[r²SCAN] monoclinic Y2IrO6 (P21/c, monoclinic): vibrational Helmholtz energy A_vib at 50 K = 64 meV/atom, vibrational Helmholtz energy A_vib at 100 K = 63 meV/atom, vibrational Helmholtz energy A_vib at 200 K = 53 meV/atom, vibrational Helmholtz energy A_vib at 298 K = 35 meV/atom, vibrational Helmholtz energy A_vib at 600 K = -54 meV/atom, vibrational Helmholtz energy A_vib at 1000 K = -228 meV/atom
[r2SCAN+rVV10] monoclinic zirconium tetrachloride (P2/c, monoclinic): vibrational Helmholtz energy A_vib at 50 K = 32 meV/atom, vibrational Helmholtz energy A_vib at 100 K = 27 meV/atom, vibrational Helmholtz energy A_vib at 200 K = 5 meV/atom, vibrational Helmholtz energy A_vib at 298 K = -27 meV/atom, vibrational Helmholtz energy A_vib at 600 K = -168 meV/atom, vibrational Helmholtz energy A_vib at 1000 K = -414 meV/atom
[r²SCAN] orthorhombic BaIrIn2 (Cmcm, orthorhombic): vibrational Helmholtz energy A_vib at 50 K = 17 meV/atom, vibrational Helmholtz energy A_vib at 100 K = 9 meV/atom, vibrational Helmholtz energy A_vib at 200 K = -21 meV/atom, vibrational Helmholtz energy A_vib at 298 K = -64 meV/atom, vibrational Helmholtz energy A_vib at 600 K = -238 meV/atom, vibrational Helmholtz energy A_vib at 1000 K = -529 meV/atom
[r²SCAN] tetragonal PrAu2Si2 (I4/mmm, tetragonal): vibrational Helmholtz energy A_vib at 50 K = 29 meV/atom, vibrational Helmholtz energy A_vib at 100 K = 23 meV/atom, vibrational Helmholtz energy A_vib at 200 K = -1 meV/atom, vibrational Helmholtz energy A_vib at 298 K = -35 meV/atom, vibrational Helmholtz energy A_vib at 600 K = -184 meV/atom, vibrational Helmholtz energy A_vib at 1000 K = -440 meV/atom
[r2SCAN+rVV10] trigonal HgGeTe (P3m1, trigonal): vibrational Helmholtz energy A_vib at 50 K = 13 meV/atom, vibrational Helmholtz energy A_vib at 100 K = 3 meV/atom, vibrational Helmholtz energy A_vib at 200 K = -32 meV/atom, vibrational Helmholtz energy A_vib at 298 K = -80 meV/atom, vibrational Helmholtz energy A_vib at 600 K = -269 meV/atom, vibrational Helmholtz energy A_vib at 1000 K = -582 meV/atom
[r²SCAN] monoclinic BaMo2O4(PO4)2 (P21/c, monoclinic): vibrational Helmholtz energy A_vib at 50 K = 86 meV/atom, vibrational Helmholtz energy A_vib at 100 K = 84 meV/atom, vibrational Helmholtz energy A_vib at 200 K = 75 meV/atom, vibrational Helmholtz energy A_vib at 298 K = 59 meV/atom, vibrational Helmholtz energy A_vib at 600 K = -21 meV/atom, vibrational Helmholtz energy A_vib at 1000 K = -179 meV/atom
[r²SCAN] YbAl2S4 (Cccm): vibrational Helmholtz energy A_vib at 50 K = 46 meV/atom, vibrational Helmholtz energy A_vib at 100 K = 42 meV/atom, vibrational Helmholtz energy A_vib at 200 K = 27 meV/atom, vibrational Helmholtz energy A_vib at 298 K = 3 meV/atom, vibrational Helmholtz energy A_vib at 600 K = -112 meV/atom, vibrational Helmholtz energy A_vib at 1000 K = -322 meV/atom
[r²SCAN] orthorhombic barium cuprate (Cmcm, orthorhombic): vibrational Helmholtz energy A_vib at 50 K = 46 meV/atom, vibrational Helmholtz energy A_vib at 100 K = 43 meV/atom, vibrational Helmholtz energy A_vib at 200 K = 28 meV/atom, vibrational Helmholtz energy A_vib at 298 K = 4 meV/atom, vibrational Helmholtz energy A_vib at 600 K = -110 meV/atom, vibrational Helmholtz energy A_vib at 1000 K = -318 meV/atom
[r²SCAN] tetragonal Pd5InP (P4/mmm, tetragonal): vibrational Helmholtz energy A_vib at 50 K = 29 meV/atom, vibrational Helmholtz energy A_vib at 100 K = 25 meV/atom, vibrational Helmholtz energy A_vib at 200 K = 5 meV/atom, vibrational Helmholtz energy A_vib at 298 K = -27 meV/atom, vibrational Helmholtz energy A_vib at 600 K = -165 meV/atom, vibrational Helmholtz energy A_vib at 1000 K = -409 meV/atom
[r2SCAN+U] orthorhombic perovskite terbium cobaltite: vibrational Helmholtz energy A_vib at 50 K = 70 meV/atom, vibrational Helmholtz energy A_vib at 100 K = 68 meV/atom, vibrational Helmholtz energy A_vib at 200 K = 61 meV/atom, vibrational Helmholtz energy A_vib at 298 K = 46 meV/atom, vibrational Helmholtz energy A_vib at 600 K = -34 meV/atom, vibrational Helmholtz energy A_vib at 1000 K = -196 meV/atom
[r²SCAN] GaNbO4 (Pnc2): vibrational Helmholtz energy A_vib at 50 K = 72 meV/atom, vibrational Helmholtz energy A_vib at 100 K = 71 meV/atom, vibrational Helmholtz energy A_vib at 200 K = 63 meV/atom, vibrational Helmholtz energy A_vib at 298 K = 49 meV/atom, vibrational Helmholtz energy A_vib at 600 K = -30 meV/atom, vibrational Helmholtz energy A_vib at 1000 K = -189 meV/atom
[r2SCAN+rVV10] orthorhombic BaIn2Te2S2 (Cccm, orthorhombic): vibrational Helmholtz energy A_vib at 50 K = 23 meV/atom, vibrational Helmholtz energy A_vib at 100 K = 17 meV/atom, vibrational Helmholtz energy A_vib at 200 K = -10 meV/atom, vibrational Helmholtz energy A_vib at 298 K = -48 meV/atom, vibrational Helmholtz energy A_vib at 600 K = -209 meV/atom, vibrational Helmholtz energy A_vib at 1000 K = -481 meV/atom
[r²SCAN] orthorhombic CaY2O4 (Pnma, orthorhombic): vibrational Helmholtz energy A_vib at 50 K = 55 meV/atom, vibrational Helmholtz energy A_vib at 100 K = 54 meV/atom, vibrational Helmholtz energy A_vib at 200 K = 44 meV/atom, vibrational Helmholtz energy A_vib at 298 K = 26 meV/atom, vibrational Helmholtz energy A_vib at 600 K = -69 meV/atom, vibrational Helmholtz energy A_vib at 1000 K = -251 meV/atom
[r²SCAN] tetragonal Nb4NiP (P4/mcc, tetragonal): vibrational Helmholtz energy A_vib at 50 K = 38 meV/atom, vibrational Helmholtz energy A_vib at 100 K = 36 meV/atom, vibrational Helmholtz energy A_vib at 200 K = 21 meV/atom, vibrational Helmholtz energy A_vib at 298 K = -3 meV/atom, vibrational Helmholtz energy A_vib at 600 K = -120 meV/atom, vibrational Helmholtz energy A_vib at 1000 K = -334 meV/atom
[r²SCAN] monoclinic AuInS (P21/c, monoclinic): vibrational Helmholtz energy A_vib at 50 K = 28 meV/atom, vibrational Helmholtz energy A_vib at 100 K = 22 meV/atom, vibrational Helmholtz energy A_vib at 200 K = -2 meV/atom, vibrational Helmholtz energy A_vib at 298 K = -37 meV/atom, vibrational Helmholtz energy A_vib at 600 K = -186 meV/atom, vibrational Helmholtz energy A_vib at 1000 K = -443 meV/atom
[r²SCAN] alpha-manganese bismuth: vibrational Helmholtz energy A_vib at 50 K = 19 meV/atom, vibrational Helmholtz energy A_vib at 100 K = 12 meV/atom, vibrational Helmholtz energy A_vib at 200 K = -17 meV/atom, vibrational Helmholtz energy A_vib at 298 K = -58 meV/atom, vibrational Helmholtz energy A_vib at 600 K = -226 meV/atom, vibrational Helmholtz energy A_vib at 1000 K = -509 meV/atom